Task: estimate the r2SCAN ΔSCF on r2SCAN+rVV10 geometries result for a Cl atom (in a molecule with no bond to the surface; bonded to 2 F) of intact adsorbed ClF3 on surface-fluorinated (-111)-oriented monoclinic HfO2 (fluorine areal density 18.3 nm⁻²) (coverage 0.76 per nm²) (remark: not checked against measurements; the surface is metastable, as it has a lower form; partly dissociated, with a bond stretched by over 18%; a bond of the surface opens; functionals disagree widely).
Answer: initial-state term of ΔE_B(Cl 2p3/2) relative to Cl attached to 3 F in ClF3 gas 1.83 eV

Q: What does r2SCAN ΔSCF on r2SCAN+rVV10 geometries give for a Cl atom (bonded to Ta) of intact adsorbed TaCl5 on bare cubic TaN(100), distorted (coverage 0.65 per nm²) (remark: not checked against measurements; the thin slab distorts; the surface is metastable, as it has a lower form; the slab is probably too thin, so it may be 0.4 eV off)?
A: The initial-state part of the Cl 2p3/2 shift (relative to Cl bonded to Ta in gaseous TaCl5, a mean over 5 such atoms, after adding the adsorbate-free surface's work function) is -3.28 eV.